DFT results

* BST 50/50 (Amm2, no. 38), +3% biaxial strain parallel to (001): PET-MAD-S 1.6 (machine-learned potential) volume per atom 12.8 Å^3/atom